Q: What does r2SCAN+rVV10 give for Tl<sub>2</sub>CdHfSe<sub>4</sub> [C2/c]?
A: The mass per unit volume is 8.01 g/cm³, the E<sub>hull</sub> (compound itself excluded from the hull) is 23 meV atom⁻¹ and the cohesive energy is 3.87 eV per atom.

Q: What does r2SCAN meta-GGA give for ordered Li<sub>2</sub>MgGa<sub>0.5</sub>Al<sub>0.5</sub> [P-4m2]?
A: The mass per unit volume is 2.04 g/cm³, the E<sub>hull</sub> (compound itself excluded from the hull) is 17 meV atom⁻¹, the cohesive energy is 2.20 eV per atom and the N(E<sub>F</sub>) is 0.28 per eV per atom.

Q: What does r2SCAN+rVV10 give for RaSrZr2O6 [P4/mmm]?
A: The mass per unit volume is 6.71 g/cm³ and the cohesive energy is 6.87 eV per atom.

Q: What does r2SCAN meta-GGA give for MoN<sub>2</sub> [P6<sub>3</sub>/mmc]?
A: The mass per unit volume is 7.23 g/cm³ and the E<sub>hull</sub> (compound itself excluded from the hull) is 36 meV atom⁻¹.

Q: What does r2SCAN meta-GGA give for TiRhAs [Pnma]?
A: The mass per unit volume is 8.36 g/cm³, the E<sub>hull</sub> (compound itself excluded from the hull) is 53 meV atom⁻¹, the cohesive energy is 5.29 eV per atom and the N(E<sub>F</sub>) is 0.14 per eV per atom.

Task: estimate the r2SCAN meta-GGA result for MgMnB<sub>4</sub> [Pbam].
Answer: mass per unit volume 3.90 g/cm³, E<sub>hull</sub> (compound itself excluded from the hull) -5 meV atom⁻¹, cohesive energy 5.25 eV per atom and N(E<sub>F</sub>) 0.11 per eV per atom

Q: What does r2SCAN meta-GGA give for NOClF<sub>2</sub> [Pm]?
A: The mass per unit volume is 2.16 g/cm³, the E<sub>hull</sub> (compound itself excluded from the hull) is 6 meV atom⁻¹ and the cohesive energy is 2.62 eV per atom.

Task: estimate the r2SCAN meta-GGA result for Al<sub>2</sub>W<sub>2</sub>TeO<sub>12</sub> [Cmm2].
Answer: mass per unit volume 6.75 g/cm³, E<sub>hull</sub> (compound itself excluded from the hull) 156 meV atom⁻¹ and cohesive energy 5.69 eV per atom

Q: What does DFT (PBEsol) give for Li<sub>3</sub>Tc<sub>2</sub>Si<sub>4</sub> [P-3m1]?
A: The mass per unit volume is 4.55 g/cm³ and the N(E<sub>F</sub>) is 0.52 per eV per atom.

Task: estimate the r2SCAN meta-GGA result for Co<sub>3</sub>Ge<sub>4</sub> [I4<sub>1</sub>22].
Answer: mass per unit volume 8.04 g/cm³, E<sub>hull</sub> (compound itself excluded from the hull) 77 meV atom⁻¹, cohesive energy 4.26 eV per atom and N(E<sub>F</sub>) 0.28 per eV per atom

Task: estimate the r2SCAN meta-GGA result for Cs3InF6 [P21/c].
Answer: mass per unit volume 4.59 g/cm³, E<sub>hull</sub> (compound itself excluded from the hull) -21 meV atom⁻¹ and cohesive energy 3.95 eV per atom

Q: What does r2SCAN meta-GGA give for ScNbB<sub>4</sub> [Pmmm]?
A: The mass per unit volume is 5.30 g/cm³, the E<sub>hull</sub> (compound itself excluded from the hull) is 10 meV atom⁻¹, the cohesive energy is 6.82 eV per atom and the N(E<sub>F</sub>) is 0.11 per eV per atom.

Task: estimate the r2SCAN meta-GGA result for TiCoP [Pnma].
Answer: mass per unit volume 6.36 g/cm³, E<sub>hull</sub> (compound itself excluded from the hull) -153 meV atom⁻¹, cohesive energy 5.40 eV per atom and N(E<sub>F</sub>) 0.17 per eV per atom

Task: estimate the r2SCAN meta-GGA result for In<sub>6</sub>PbTe<sub>2</sub> [I4mm].
Answer: mass per unit volume 6.78 g/cm³, E<sub>hull</sub> (compound itself excluded from the hull) 172 meV atom⁻¹, cohesive energy 2.46 eV per atom and N(E<sub>F</sub>) 0.49 per eV per atom

Q: What does r2SCAN meta-GGA give for La<sub>2</sub>ReOs<sub>3</sub> [P6<sub>3</sub>/mmc]?
A: The mass per unit volume is 14.86 g/cm³, the E<sub>hull</sub> (compound itself excluded from the hull) is 123 meV atom⁻¹, the cohesive energy is 6.65 eV per atom and the N(E<sub>F</sub>) is 1.12 per eV per atom.

Q: What does r2SCAN+rVV10 give for RbFeSe2 [C2/c]?
A: The mass per unit volume is 4.28 g/cm³, the E<sub>hull</sub> (compound itself excluded from the hull) is -57 meV atom⁻¹ and the cohesive energy is 3.72 eV per atom.